DFT-PBEsol predicts that diffusion of interstitial Na in ordered Hf0.5Zr0.5O2 in Pc (an ordered alloy, path: the lowest for long-range travel along one line, charge +1) (remark: a rival form or path lies close; not checked against measurements) has a volume of migration, defined as +∂E_m/∂p of 3.9 Å3, a dE_m/dε for in-plane biaxial strain, (001) plane (ε > 0 in tension) of -150 meV/% and a strain derivative of the migration barrier for uniaxial stress along [100] (tensile strain positive) of -111 meV/%.

r²SCAN on r²SCAN+rVV10 geometries predicts that an F atom (bonded to Al of the surface) of reacted hexafluorobutadiene (split into 2 × F (on Al) and C4F4 (on Al and Ni)) on bare (110) face of NiAl (adsorbate coverage of 1.08 per nm²) (remark: other products may be lower) has a ground-state Bader charge of F of -0.86 e, a Bader charge on F in the core-hole state, including the charge of the hole of -0.07 e and a change in adsorbate Bader electron population from the ground state to the core-hole state (overestimates electron transfer) of 0.31.

r²SCAN+rVV10 gives Sn at the Ge site of monolayer GeSe in its puckered, phosphorene-type phase (free-standing) (remark: a lower bound, as the guest's own compounds aren't counted; not checked against measurements) a defect formation energy in the neutral charge state, Ge-rich limit, α-Sn reference of -0.43 eV and a defect formation energy in the neutral charge state, Se-rich limit, α-Sn reference of -0.60 eV.

ωB97M-V//ωB97X-D3(BJ) gives the gas-phase dissociative ionization e⁻ + SiF2(SMe) → SiF(SMe) + F⁺ + 2 e⁻ (remark: not checked against measurements) a thermochemical reaction threshold ΔE(0 K) of 21.89 eV.

RPBE on r²SCAN+rVV10 geometries gives Hf/1H-WS2 monolayer with one upper-face S monovacancy (one Hf atom, no substrate) (remark: the same calculation in r2SCAN+rVV10 missed its lab check) a binding energy at the most stable site, relative to the free atom (positive = bound) of 5.24 eV, a saddle-point energy for passing through, measured from the free-atom limit of 1.35 eV, an energy of the most strongly bound site measured from the adatom state on the pristine sheet of -3.91 eV and a relative energy of the pass-through transition state (zero: adatom on pristine sheet) of 2.68 eV.

HSE06+rVV10 on r²SCAN+rVV10 geometries predicts that one Fe atom on free-standing pristine monolayer 1T-HfS2 (where it lands, in a periodic sheet of 48 atoms) has a HOMO level, with the atom-side vacuum level as zero of -5.68 eV and a lowest unoccupied level relative to vacuum on the atom side of -4.65 eV.

DD-PBE0 on HSE06 geometries gives F on C's site in C in Fd-3m (charge -1, spin 1, about C3v symmetry, nucleus: F with 1 C at 1.33 Å, part of the defect, 2.02 Å from the atom with the most spin) an a_iso(¹⁹F) of -70.5 MHz, an anisotropic ¹⁹F hyperfine constant b (A∥ = a + 2b) of -50.2 MHz and an integrated spin magnetization in the atom's Voronoi volume of 0.129 electrons.

DFT-r2SCAN gives a vacancy on the O sublattice complexed with Mg incorporated on the Hf sublattice in monoclinic hafnium oxide (most stable geometry for each charge state) (remark: not checked against measurements) an Ω_rel for q = -1 with E_F at the valence-band maximum of 0.0 Å3 and a trace of the relaxation volume tensor for q = -1, E_F at the CBM of -0.9 Å3.

ωB97X-D3(BJ) predicts that gaseous Rh(CH3NC(CH2)NCH3)(CO)2 has a dipole moment μ of 3.53 D.

r²SCAN+rVV10//rev-vdW-DF2 gives CH3NCH* → CH3N* + CH* on N/Ti-terminated TiN(100) (remark: not checked against measurements) a ΔE_rxn (species adsorbed separately) of 1.10 eV.

DFT-r2SCAN gives Ta-site Sc at a (0001) planar stacking fault (SF) in TaSi2 (tantalum disilicide) in P6222 (one half-crystal displaced by 1/6[2-1-10] relative to the other) (remark: not checked against measurements) a segregation energy at the site closest to the fault plane (negative = bound) of 0.170 eV, an E_seg at the most stable site near the fault, negative for binding of 0.115 eV and a change in fault energy per 1% of sites, estimated for a dilute random solid solution of 5.4 mJ/m².

harmonic transition-state theory on RPBE//rev-vdW-DF2 gives the bond scission of adsorbed AlH3Br that gives AlH2Br* and H* on tungsten (110) a log₁₀ of the forward rate constant k_f (s⁻¹) at 200 °C of 12.9, a log₁₀ of the forward rate constant k_f (s⁻¹) at 300 °C of 12.9, a log₁₀ of the forward rate constant k_f (s⁻¹) at 400 °C of 12.9 and a log10 k_b (s⁻¹ per site, unit coverages) at 300 °C of 10.4.